Computed values

Crystal  System  Theory  Remark  Log10 of the net rate per site in s⁻¹, ignoring competing reactions (150 °C)  Log10 of the net rate per site in s⁻¹, ignoring competing reactions (250 °C)  Log10 of the net rate per site in s⁻¹, ignoring competing reactions (350 °C)  Log10 of the net rate per site in s⁻¹, ignoring competing reactions (450 °C)
OH-terminated amorphous SiO$_2$ (4.1 OH nm⁻²)  reaction OH* + Si(OH)(OtBu)3 → C12H27O4Si* + H2O (Si(OH)(OtBu)3 = tris(tert-butoxy)(hydroxy)silane), surface cell area 1.45 nm², p = 10 Pa  transition-state theory on rev-vdW-DF2//r2SCAN+rVV10  this method missed its lab check on sticking probabilities; one patch of a glass that a learned potential made; the slab has a lower form; with estimated vibrations  -4.5  -3.7  -3.6  -3.5